First-principles data

## CoAlCr4S8 (F-43m)
r2SCAN shifted to the HSE06 gap results
refractive index at long wavelengths: 3.16
electronic permittivity: 9.97
refractive index at 589 nm: 2.97
onset of direct absorption at 1 per μm: 1.36 eV
calculated onset above band gap: 0.08 eV
onset of direct absorption at 10 per μm: 1.41 eV

## Cs3Gd(PO4)2 (P2_1, No. 4)
r2SCAN shifted to the HSE06 gap results
refractive index at long wavelengths: 1.62
electronic permittivity: 2.62
refractive index at 589 nm: 1.63
birefringence at long wavelengths: 0.007
birefringence at 589 nm: 0.007
Abbe number: 66